Simulation summary

With PBE+D3(BJ), we obtain for 2H-WSe2 (ε = -4.5% along [0001], all other strain components zero) a mean NN distance of 2.528 Å, a shortest center-to-vertex distance in the W coordination polyhedron of 2.528 Å and a longest W bond length in the first coordination shell of 2.528 Å.
With rVV10, we obtain for ScB3N4 (space group Amm2) (on the lattice of AlB3N4) a mean NN distance of 1.515 Å and an average distance from the Sc site to its 3 nearest neighbors of 1.753 Å.
Calculations on monoclinic TiVO4 (space group Pc, no. 7) (+3% (010) biaxial strain, out-of-plane dimension fixed) with DFT-PBEsol yield a mean NN distance of 1.842 Å, a shortest center-to-vertex distance in the Ti coordination polyhedron of 1.823 Å and a longest Ti bond length in the first coordination shell of 2.279 Å.
Calculations on hexagonal Ta2NbN3 (space group P-6, no. 174) (+2% (10-10) biaxial strain, out-of-plane dimension fixed) with DFT-PBEsol yield a mean NN distance of 2.090 Å, a shortest center-to-vertex distance in the Nb coordination polyhedron of 2.194 Å and a longest Nb bond length in the first coordination shell of 2.208 Å.